First-principles data

Calculations on trigonal CuRh in P3m1, trigonal (at 2 GPa) with MACE-MPA-0 (machine-learned potential) yield a mean atomic volume of 13 Å³ per atom.
Calculations on cubic PdRb₂H₆ in Fm-3m, cubic (+0.5% biaxial strain in the (001) plane) with PBEsol yield a theoretical Eg of 3.4 eV.
Calculations on trigonal IrLaSbO₆ in P-31c, trigonal with BLYP yield a N(E) within ~0.4 eV of EF of 0.495 states/eV per atom, a spin polarisation near the Fermi level of -41.71 % and a maximum local spin moment of 0.596 μ_B.
Calculations on cubic AlFe₇ in Fm-3m, cubic (on the lattice of Ni7Al) with OFR2 yield a total magnetic moment per atom of 1.9 Bohr magnetons per atom.